formula  space group  system  method  total magnetic moment per atom [Bohr magnetons per atom]
Cr2ZrTiN4  Pmm2  +1.5% uniaxial strain along [010]  PBE  0.5